{"compound": "SrCa5S6", "space_group": "C2/m", "system": "Li at the Sr position (LiSr)", "method": "DD-RSH-CAM", "trap level Et − Ev (+1/−1) [eV]": 0.84, "trap depth Ec − Et (+1/−1) [eV]": 3.40}
{"compound": "MgS", "space_group": "F-43m", "system": "Li in an interstitial position (Li_i)", "method": "HSE06", "trap level Et − Ev (+1/0) [eV]": 4.43, "trap depth Ec − Et (+1/0) [eV]": 0.10}
{"compound": "α-Bi2Ti4O11", "system": "Bi vacancy (VBi)", "method": "HSE06", "trap level Et − Ev (+1/−3) [eV]": 1.40, "trap depth Ec − Et (+1/−3) [eV]": 2.19}
{"compound": "ordered BeSiAs0.5P1.5", "space_group": "C2", "system": "Nb at the Si position (NbSi)", "method": "HSE06", "trap level Et − Ev (+1/0) [eV]": 0.47, "trap depth Ec − Et (+1/0) [eV]": 1.21, "trap level Et − Ev (0/−1) [eV]": 1.39, "trap depth Ec − Et (0/−1) [eV]": 0.29}
{"compound": "Mg2GeO4", "space_group": "Imma", "system": "O vacancy (VO), Wyckoff position 8i (0.22, 0.25, 0.0)", "method": "r2SCAN with HSE06 band edges", "trap level Et − Ev (+2/+1) [eV]": 3.08, "trap depth Ec − Et (+2/+1) [eV]": 1.85, "trap level Et − Ev (+1/0) [eV]": 3.18, "trap depth Ec − Et (+1/0) [eV]": 1.75}
{"compound": "Sr3Al2P4", "space_group": "C2/c", "system": "Co at the Al position (CoAl)", "method": "r2SCAN with HSE06 band edges", "trap level Et − Ev (+1/0) [eV]": 0.25, "trap depth Ec − Et (+1/0) [eV]": 1.73, "trap level Et − Ev (0/−1) [eV]": 0.56, "trap depth Ec − Et (0/−1) [eV]": 1.42, "trap level Et − Ev (−1/−2) [eV]": 1.70, "trap depth Ec − Et (−1/−2) [eV]": 0.28}
{"compound": "Ti3Sn7O20", "space_group": "Cmmm", "system": "Al at the Ti position (AlTi), site at 0 0 0, multiplicity 2, Wyckoff letter a", "method": "HSE06", "remark": "further charges may be stable", "trap level Et − Ev (0/−1) [eV]": 0.56, "trap depth Ec − Et (0/−1) [eV]": 3.14}
{"compound": "BaMg2Sb2", "space_group": "P-3m1", "system": "O at the Sb position (OSb)", "method": "HSE06", "trap level Et − Ev (+1/0) [eV]": 0.93, "trap depth Ec − Et (+1/0) [eV]": 0.44, "trap level Et − Ev (0/−1) [eV]": 1.32, "trap depth Ec − Et (0/−1) [eV]": 0.05}